First-principles data

B3LYP-D4/C-PCM predicts that the second intermediate in the aqueous oxidation of the Si-H bond of SiH(NH2)2-H (a cluster model of hydrogen-rich nitride or polysilazane) by H2O2 (3 further explicit waters, etchant at 1 mol/L, multistep oxidation; at this point: adduct) has a length of the Si–H bond to the leaving group of 1.483 angstrom, a Si–O bond distance (new bond) of 1.764 angstrom and an angle between the newly formed bond and the leaving-group bond of 90 degrees.
r2SCAN+rVV10//rev-vdW-DF2 gives the CCCO adsorbate on Rh(100) (remark: the same calculation in rev-vdW-DF2 missed its lab check) a formation energy referenced to gas-phase CH4, H2O and H2 of 4.53 eV.
harmonic transition-state theory on RPBE//rev-vdW-DF2 gives the reaction SiH2I2* → SiHI2* + H* on Si-terminated MnP-type RhSi(011) (axes b < a < c) precovered with 4.4 CH2CHCH2 per nm² (1.58 nm² cell) (remark: the barrier may be too low, as DFT didn't follow the whole path; the reactant is unbound in this method, so this means little) a log10 of the rate constant of the forward reaction in s⁻¹ at 200 °C of -10.0, a log10 of the rate constant of the forward reaction in s⁻¹ at 300 °C of -6.0 and a log10 of the rate constant of the forward reaction in s⁻¹ at 400 °C of -3.2.
r2SCAN predicts that arsenic-doped Si3Ge (P-4m2) containing 3.8×10²⁰ cm⁻³ of substitutional As_Si (1.04% of that sublattice) (ordered alloy, periodic array of neutral dopants, site beside 2 Si and 2 Ge, at the undoped r2SCAN lattice, a competing form, moved to the site beside 4 Si, site symmetry -42m) (remark: not checked against measurements) has an energy relative to the lowest-energy form with site symmetry mm2 of 0.05 eV, a mean As nearest-neighbour bond length of 2.432 angstrom and an As offset from the regular lattice position of 0.00 angstrom.
r2SCAN with semicore states gives an O atom (bonded to 2 Ga and 1 Zn at 1.85 to 2.01 Å) in amorphous oxide with a metal composition of In:Ga:Zn = 2:3:1 (defect-free quenched configuration #5) (remark: such values missed their lab check; a learned potential made the glass) an electric quadrupole coupling constant C_Q of the O-17 nucleus of 6.08 MHz.
r2SCAN predicts that an O atom (bonded to 4 In; 2.36 Å from the defect) at an O vacancy (charge 0; the missing O was bonded to 4 In; nearest metals In at 1.7 Å, In at 2.0 Å, In at 2.3 Å, In at 2.7 Å and In at 3.4 Å) in In2O3 in the amorphous state (remark: such values missed their lab check; a learned potential made the glass) has an electric quadrupole coupling constant C_Q of the O-17 nucleus of 1.54 MHz and an asymmetry ηQ of the quadrupole coupling tensor of 0.72.
ωB97M-V/SMD//B3LYP-D4 predicts that the second transition state in the aqueous oxidation of the Si-Si bond of SiF3-Si(GeH3)3 (a cluster model of SiGe) by HO2⁻ (3 further explicit waters, etchant at 1 mol/L, multistep oxidation; at this point: Si-O forms, Si-Si breaks, O-O breaks and H transfer) has a Wiberg index of the scissile Si–Si bond to the leaving group of 0.58, an IAO partial charge of the central Si of 1.82 e and a leaving Si atom charge (IAO) of -0.08 e.
LAK on r2SCAN geometries gives an O atom (bonded to 3 In and 1 Zn at 2.10 to 2.43 Å) in amorphous In-Ga-Zn oxide (In:Ga:Zn = 2:1:3) (defect-free, quenched sample 7) (remark: such values missed their lab check; a learned potential made the glass; the sign means little, as η is near 1) an electric quadrupole coupling constant C_Q of the O-17 nucleus of 3.09 MHz.
HISS gives H_i near the interfaces of the Hf0.5Zr0.5O2/SiO2/Si(001) stack (1.3 Å into the amorphous SiO2 from interface 1, the upper (001) face of Si against SiO2, bonded to 1 Si at charge +1, bonded to 1 Si at charge -1, Fermi level at the VBM of Si, against H2 molecules) (remark: one site in one model; not converged with the cell's size; its depth differs with its charge; not checked against measurements) an E_f (q = -1) of 2.10 eV.
TASK on r2SCAN geometries predicts that MgZnO2 (Pmc21) with Si on 6.25% of the Zn sites (1.3×10²¹ cm⁻³) (ordered alloy, periodic array of neutral dopants, at the undoped r2SCAN lattice, no spin-orbit coupling) (remark: the same calculation in HSE06 missed its lab check) has a calculated change in the gap between the host-like VBM and CBM on doping of -0.236 eV.
PBEsol ΔSCF on r2SCAN+rVV10 geometries predicts that an N atom (in a molecule with no bond to the surface; bonded to N and C) of intact adsorbed benzotriazole on (0001)-oriented β-Si3N4 with surface concentrations of 6.0 × 10¹⁴ NH2/cm² and 6.0 × 10¹⁴ NH/cm² (areal coverage of 0.67 per square nanometer) (remark: its lab check passed, but had no case like this; less sure, as electrons probably drifted into a level that the hole pulls down) has a N 1s core ionization energy (relative to the vacuum level of the surface with no adsorbate, calibrated using one experimental peak) of 403.55 eV and a N 1s BE shift from the substrate signal of 3.00 eV.
TASK on r2SCAN+rVV10 geometries gives 2H-MoS2 (P63/mmc) with F on 1% of the S sites (3.7×10²⁰ cm⁻³) (bulk layered crystal, periodic array of neutral dopants, at the undoped r2SCAN+rVV10 lattice, site symmetry m, no spin-orbit coupling) (remark: not checked against measurements; another form is close in energy, and other methods may prefer it) a total magnetic moment per dopant of 1 Bohr magnetons, a local magnetic moment of F of 0.04 Bohr magnetons and a magnetic moment on the ligands of F of 0.95 Bohr magnetons.
HSE06 predicts that N substituting for Si near the interface between Si4O5N2 and Si(001) (distance from interface 1 into the Si: 7.3 Å) (remark: one site in one model; shallow levels aren't counted) has a stable charge state at the Si VBM of 1 e and a stable charge state with the Fermi level at the conduction band minimum of Si of -1 e.
r2SCAN predicts that an O atom (bonded to 2 In and 2 Ga; 4.00 Å from the defect) at an O vacancy with two H 4.2 and 7.2 Å away (charge +2; as one H on metal and a hydroxyl; the missing O was bonded to 3 Ga; the metals nearest to the vacant site are Ga at 1.9 Å, Ga at 2.2 Å, Ga at 2.3 Å, Ga at 3.0 Å and Ga at 3.0 Å) in non-crystalline In-Ga oxide of metal composition In:Ga = 1:5 (remark: not checked against measurements; a learned potential made the glass; without the cell's charged background, about 0.2 eV higher per unit of positive charge; with the core hole its sign may differ) has an initial-state chemical shift of the O 1s binding energy from its mean in the defect-free film of 0.20 eV and an O 1s binding energy shift without final-state effects, relative to the same atom in the absence of the defect of -0.01 eV.
r2SCAN+rVV10 gives sphalerite-structure Al0.75Sc0.25N:(Ca,Si) with 4.17 at.% Ca and 4.17 at.% Si relative to all cations (fully relaxed, single Al32Sc12Si2Ca2N48 SQS) (remark: the same calculation in HSE06 missed its lab check) a calculated band gap Eg (counting any defect levels) of 2.82 eV.
LAK on r2SCAN geometries predicts that an In atom (with a share of the trapped electrons; neighbours O at 2.16, 2.17, 2.20 and 2.64 Å; nearest metal In at 2.83 Å; 4.54 Å from the defect) at interstitial H (charge -1; as a hydroxyl; nearest metals Ga at 2.5 Å, In at 2.6 Å, In at 2.7 Å, Ga at 2.8 Å and In at 3.5 Å) in non-crystalline In-Ga oxide of metal composition In:Ga = 2:1 (remark: such values missed their lab check, which had only other elements; a learned potential made the glass; it may ionize in a larger cell; metals trap two of the electrons, and in HSE06 such forms are almost never as stable as charge +1) has a ¹¹⁵In C_Q of -389 MHz and an asymmetry ηQ of the quadrupole coupling tensor of 0.17.
DD-r2SCAN gives the complex formed by F on the O site and La on the Hf site (F_O–La_Hf) in monoclinic hafnium oxide (minimum-energy configuration at every charge state) (remark: the supercell may bias an open shell's anisotropy; not checked against measurements) an algebraically smallest eigenvalue of Pij, the elastic dipole tensor, in the +1 charge state with EF at the valence-band edge (positive if the crystal expands) of 10.0 eV, an intermediate principal component of the defect elastic dipole in charge state +1, Fermi energy at the valence-band maximum, positive for a defect that expands the host of 19.3 eV and a maximum eigenvalue of the elastic dipole tensor Pij for q = +1 and EF = E_VBM (positive = expansive) of 27.6 eV.
HSE06 on r2SCAN geometries predicts that an In atom (bonded to 5 O; 2.70 Å from the defect) at interstitial H (charge +1; as a hydroxyl; nearest metals Zn at 2.5 Å, Zn at 2.5 Å, In at 2.7 Å, In at 2.7 Å and In at 2.7 Å) in amorphous oxide with a metal composition of In:Ga:Zn = 1:1:2 (remark: such values missed their lab check, which had only other elements; a learned potential made the glass; includes a lasting rearrangement of the glass) has a ¹¹⁵In C_Q of -273 MHz.
r2SCAN+rVV10 predicts that the band of the antisymmetric Hf-Cl stretch of Cl bonded to Hf (one mode per cell) at the reacting site after the step HfCl4 → HfCl3* + Cl* on clean monoclinic WO3(001) surface (1.1 nm² surface cell) (remark: not checked against measurements; the product may have lower forms) has an integrated IR absorption intensity per cell, polarised along the surface normal of 18 km/mol.
HISS gives a carbon vacancy near the interface of SiO2 with the two polar faces of 4H-SiC in model 3 (distance 0.7 Å into the 4H-SiC layer from interface 2, 4H-SiC C-face (000-1) / SiO2, site with 4 bonds to Si) (remark: one site in one model; a metastable level in HSE06; the same calculation in HSE06 missed its lab check) an ε(-1/-2) − E_VBM, 4H-SiC of 3.42 eV.
r2SCAN+rVV10 gives the reaction Si-O + H2 → Si-H + H-O of one molecule with one Si-O bond in compacted SiO2 glass (site-averaged over 3 representative bonds) (remark: this method missed its lab check on reaction energies; the glass is a bond-switching model) a reaction energy relative to the gas-phase molecule and the pristine glass (negative = exothermic) of 1.86 eV.
HSE06 gives the complex formed by Ca on the Ga site and interstitial Li (Ca_Ga–Li_i) in gallium nitride (GaN) (charge +1, spin 1/2, about Cs symmetry, nucleus: Ca with 5 N at 2.17 to 2.88 Å and 1 Li at 2.47 Å, part of the defect, 2.17 Å from the atom with the most spin) a ⁴³Ca quadrupolar coupling constant CQ of 1.15 MHz, an asymmetry of the EFG tensor of 0.58, a net spin within the atom's Voronoi cell of 0.045 electrons, a l = 0 projected spin population in the atom's PAW sphere of 0.006 electrons, an integrated p spin density inside the atomic PAW sphere of 0.015 electrons and a d-orbital spin population in the atom's PAW sphere of 0.030 electrons.
PBEsol on r2SCAN+rVV10 geometries predicts that the short-circuited Ru(0001)/Pca2_1-Hf0.5Zr0.5O2(111)/Ru(0001) heterostructure (6 cation planes thick, ordered alloy, hcp Ru strained to fit the film, abrupt single-domain model, polarization counted from cubic fluorite, with Hf in place of all the outermost cations at its top interface, polarized toward the top interface) (remark: not checked against measurements) has an electric field in the film perpendicular to the interfaces (positive in the polarisation direction) of 0.6 MV/cm.
r2SCAN predicts that an In atom (bonded to 6 O; 3.26 Å from the defect) at an O vacancy holding one H (charge -1; as H on metal; the missing O was bonded to 1 In and 2 Ga; nearest metals Ga at 1.9 Å, Ga at 2.0 Å, In at 2.3 Å, In at 3.0 Å and Zn at 3.5 Å) in amorphous oxide with a metal composition of In:Ga:Zn = 2:1:1 (remark: such values missed their lab check, which had only other elements; a learned potential made the glass; it may ionize in a larger cell; metals trap two of the electrons, and in HSE06 such forms are almost never as stable as charge +1) has a ¹¹⁵In C_Q of -172 MHz and an asymmetry ηQ of the quadrupole coupling tensor of 0.54.
r2SCAN gives C trapped at a vacancy of B in ZrB2 (P6/mmm) (remark: not checked against measurements) a log₁₀ cv for 50% C trapping at 100 °C (cv in vacancies per host atom) of -80.5, a log₁₀ cv for 50% C trapping at 400 °C (cv in vacancies per host atom) of -44.7 and a log₁₀ cv for 50% C trapping at 800 °C (cv in vacancies per host atom) of -28.2.
ωB97M-V/SMD//B3LYP-D4 predicts that the cluster-model (Si10, H-capped, (100)-like) edge Si(OH)F-Si bond under oxidation by peracetic acid (PAA) with HF in aqueous solution (+3 explicit H2O, [preassociated etchant] = 1 M, stepwise oxidation) (remark: this method missed its lab check; in ωB97M-V/SMD it lies below a neighboring minimum, so is no barrier from that side) has a Gibbs free energy of the first transition state (Si-O bond formation and H transfer) relative to the separated reactants at 25 °C of 40.2 kJ/mol and a relative free energy of the second transition structure (H transfer) at 25 °C, with the sum of the isolated reactants set to zero of 38.1 kJ/mol.
HISS predicts that an O vacancy occupied by a single H atom in amorphous In-Ga-Sn-O (In:Ga:Sn = 4:1:1) (11 sampled electron trap sites, EF at the CBM) (remark: a learned potential made the glass; not checked against measurements) has a fraction of sites with thermodynamically stable charge state +1 of 100 %.
B2GP-PLYP-D3(BJ)//ωB97X-D3(BJ) predicts that the gas-phase dissociative electron attachment e⁻ + WOCl4(py) → WCl4(py)⁻ + O (py: pyridine) (remark: not checked against measurements) has a minimum energy thermochemically required for the reaction at 0 K of 4.29 eV.
r2SCAN predicts that an In atom (bonded to 6 O; 3.99 Å from the defect) at an O vacancy (charge +2; the missing O was bonded to 3 In and 1 Ga; nearest metals In at 2.1 Å, Ga at 2.2 Å, In at 2.3 Å, In at 2.6 Å and Ga at 3.4 Å) in non-crystalline In-Ga oxide of metal composition In:Ga = 1:1 (remark: not checked against measurements; a learned potential made the glass; without the cell's charged background, about 0.2 eV higher per unit of positive charge; with the core hole its sign may differ) has an initial-state chemical shift of the In 1s binding energy from its mean in the defect-free film of 0.14 eV and an In 1s binding energy shift without final-state effects, relative to the same atom in the absence of the defect of 0.65 eV.
ωB97M-V/SMD//B3LYP-D4 predicts that the first transition state of HF-mediated Si-N bond cleavage in Si(NH2)F2-NHSiH3 (silicon nitride cluster) with HCl present, in water (3 further explicit waters, etchant at 1 mol/L, its parts already together, associative path; at this point: Si-F forms) has a Wiberg bond index of the Si–N bond to the leaving group of 0.89, an IAO partial charge of the central Si of 2.02 e and a leaving N atom charge (IAO) of -1.21 e.
PBEsol on HSE06 geometries predicts that F on C's site next to vanadium (V, which isn't a vacancy) on Si's site in 4H-SiC (P63mc) (4H polytype, charge +1, spin 3/2, on the hexagonal site of C and the quasi-cubic site of Si, about C1 symmetry, nucleus: V with 3 C at 2.00 to 2.04 Å and 1 F at 2.05 Å, part of the defect and with the most spin) (remark: this charge is never the stable one; a state with opposed spins is lower; the ground state is unsure) has a net spin within the atom's Voronoi cell of 1.869 electrons.
r2SCAN gives a Ga atom (bonded to 4 O; 3.19 Å from the defect) at an O vacancy holding one H (charge +1; as H on metal; the missing O was bonded to 3 Ga; nearest metals Ga at 1.8 Å, Ga at 2.1 Å, Ga at 2.4 Å, Ga at 3.2 Å and Ga at 3.5 Å) in Ga2O3 in the amorphous state (remark: such values missed their lab check; a learned potential made the glass) a ⁷¹Ga C_Q of 15.7 MHz and an asymmetry ηQ of the quadrupole coupling tensor of 0.05.